Computed values

At the r2SCAN+rVV10 level, a neutral Ga atom on Si's site in H-terminated 3C-SiC(001)-(2×1) (surface cell area 1.52 nm²) (remark: a carrier lies partly on the slab's underside) shows an average Ga–host bond length in the topmost atomic layer of 2.23 Å, a mean Ga–host bond length at a layer-3 site between the dimer rows of 2.00 Å, a mean gallium–host bond length in the third atomic layer under a dimer row of 2.48 Å, an average Ga–host bond length, ninth atomic layer of 2.00 Å and a mean bond length of Ga to its host neighbors in the outermost layer, with that site's H taken off of 2.40 Å.